| Formula | Space group | Method | Shear modulus [GPa] | Elastic modulus [GPa] | experiment |
|---|---|---|---|---|---|
| Hg3V2O6 | P21/c | r2SCAN | 15 | 39 | - |
| ordered Ga<sub>0.2</sub>Al<sub>0.8</sub>N | P3m1 | r2SCAN | 128 | 318 | - |
| NaNbO3 | R3c | r2SCAN | 53 | 138 | - |
| ScIr<sub>3</sub>B | Pbam | r2SCAN | 143 | 365 | - |
| NiMn<sub>5</sub>N<sub>5</sub> | P4/mmm | r2SCAN | 116 | 293 | - |
| KZnAl<sub>2</sub>P<sub>3</sub> | Ama2 | r2SCAN | 23 | 61 | - |
| Te5Se | I4/mmm | r²SCAN+rVV10 | 9 | 25 | - |
| Li<sub>2</sub>CdZnBi<sub>2</sub> | P-4m2 | r²SCAN+rVV10 | 22 | 56 | - |
| CdZnInSbTe<sub>2</sub> | Cc | r²SCAN+rVV10 | 19 | 50 | - |
| TaNbNi4Zn2 | P4/mmm | r2SCAN | 52 | 145 | - |
| FeCoB<sub>2</sub> | Pmn2<sub>1</sub> | r2SCAN | 145.4 | 368 | - |
| FeRu<sub>5</sub>B<sub>12</sub> | P-62m | PBEsol | 190 | 473 | - |
| Cs<sub>3</sub>MoO<sub>4</sub> | Pnma | r²SCAN+U | 5 | 15 | - |
| BaSrSi | Pnma | r2SCAN | 17 | 42 | - |
| BeSnSb<sub>2</sub> | P-4m2 | r²SCAN+rVV10 | 32 | 81 | - |
| yttrium oxide | R-3c | r2SCAN | 67 | 174 | Y2O3 (Ia-3): shear modulus = 69.6 GPa (ceramic, 298 K, extrapolated to zero porosity), Young's modulus = 174 GPa (ceramic) |